Computed values

Q: What does r²SCAN give for interstitial hydrogen in amorphous indium tin oxide (In:Sn = 5:1) (155-atom supercell, sample 6) (remark: a learned potential made the glass; the activation energy is too high, to judge by measurements on In-Ga-Zn oxides)?
A: The macroscopic migration barrier, highest saddle on the easiest long-range path minus deepest-site energy, q = +1 is 1.22 eV.

Task: estimate the HSE06 result for interstitial hydrogen in amorphous tin zinc oxide (Sn:Zn = 1:2) (154-atom supercell, sample 4) (remark: a learned potential made the glass; the activation energy is too high, to judge by measurements on In-Ga-Zn oxides).
Answer: macroscopic migration barrier, highest saddle on the easiest long-range path minus deepest-site energy, q = +1 1.06 eV